DFT (r2SCAN) run on CoBe₄N [C2/m] finished: largest site-resolved magnetic moment = 0.55 Bohr magnetons, saturation magnetic polarisation Js = 0.00 T, modulus of the electron spin polarization P(EF) = 0.0 %, energy of the lowest non-ferromagnetic order relative to the ferromagnetic state = -10 meV per magnetic atom
DFT (r2SCAN) run on TiMnCo₃SnSb [R3m] finished: largest site-resolved magnetic moment = 3.66 Bohr magnetons, saturation magnetic polarisation Js = 0.57 T, modulus of the electron spin polarization P(EF) = 60 %, energy of the lowest non-ferromagnetic order relative to the ferromagnetic state = 18 meV per magnetic atom
DFT (r2SCAN) run on Fe₂CoPd [R3̄m] finished: largest site-resolved magnetic moment = 3.14 Bohr magnetons, saturation magnetic polarisation Js = 1.88 T, modulus of the electron spin polarization P(EF) = 73 %, energy of the lowest non-ferromagnetic order relative to the ferromagnetic state = 59 meV per magnetic atom
r2SCAN+rVV10 run on Gd₄C₂OF₂ [P3̄m1] finished: largest site-resolved magnetic moment = 6.93 Bohr magnetons, saturation magnetic polarisation Js = 2.26 T, modulus of the electron spin polarization P(EF) = 100 %, energy of the lowest non-ferromagnetic order relative to the ferromagnetic state = 0.0 meV per magnetic atom
r2SCAN+U run on potassium hexachloromanganate(II) [Im3̄m] (remark: the magnetic order is undecided) finished: largest site-resolved magnetic moment = 4.51 Bohr magnetons, saturation magnetic polarisation Js = 0.00 T, energy of the lowest non-ferromagnetic order relative to the ferromagnetic state = 0.0 meV per magnetic atom
DFT (r2SCAN) run on CsCr₃O₈ [P3̄m1] finished: largest site-resolved magnetic moment = 2.20 Bohr magnetons, saturation magnetic polarisation Js = 0.00 T, energy of the lowest non-ferromagnetic order relative to the ferromagnetic state = -20 meV per magnetic atom
r2SCAN+U run on ZnW2O4 [Fd-3m] finished: largest site-resolved magnetic moment = 1.47 Bohr magnetons, saturation magnetic polarisation Js = 0.00 T, energy of the lowest non-ferromagnetic order relative to the ferromagnetic state = -385 meV per magnetic atom
r2SCAN+U run on Na₃CuFe₂O₆ [R3̄m] (remark: the magnetic order is undecided) finished: largest site-resolved magnetic moment = 4.02 Bohr magnetons, saturation magnetic polarisation Js = 0.00 T, energy of the lowest non-ferromagnetic order relative to the ferromagnetic state = -2 meV per magnetic atom